Simulation summary

HgZn2O3 [C2/c] | r²SCAN | enthalpy of formation: -1.18 eV per atom
Ru2VO4F2 [Pc] | r2SCAN+U | enthalpy of formation: -1.86 eV per atom
CoMnGaCrN4 [P3m1] | r²SCAN | enthalpy of formation: -0.43 eV per atom
Mn3AlAs3 [Cm, No. 8] | r2SCAN+rVV10 | enthalpy of formation: -0.36 eV per atom
YNbPd2Se5 [P1] | r2SCAN+rVV10 | enthalpy of formation: -0.98 eV per atom
NaAu3Al4 [P4/mmm, No. 123] | r²SCAN | enthalpy of formation: -0.41 eV per atom
Zr2MnRu [Fm-3m, No. 225] | r²SCAN | enthalpy of formation: -0.30 eV per atom
LiPdAg4 [C2/m, No. 12] | r²SCAN | enthalpy of formation: -0.14 eV per atom
Ti3Si [P4_2/n, No. 86] | r²SCAN | enthalpy of formation: -0.53 eV per atom
KNa13LaTcSi4O20 [I-4, No. 82] | r²SCAN | enthalpy of formation: -2.35 eV per atom
GeSe [Pmn21] | optB86b-vdW | enthalpy of formation: -0.25 eV per atom; vs experimental value: GeSe (Pnma): formation enthalpy = -50.3 kJ/mol (298.15 K, fluorine combustion calorimetry)
Fe3PdSb4 [P6_3/mmc, No. 194] | r²SCAN | enthalpy of formation: -0.03 eV per atom
Y2Sc2ZrP3 [P1, No. 1] | r2SCAN+rVV10 | enthalpy of formation: -1.29 eV per atom
Ti7B3 [P2_1/m, No. 11] | r²SCAN | enthalpy of formation: -0.52 eV per atom
Cu3GaO3 [Immm, No. 71] | r²SCAN | enthalpy of formation: -0.88 eV per atom
CuC5 [R-3m, No. 166] | r2SCAN+rVV10 | enthalpy of formation: 0.15 eV per atom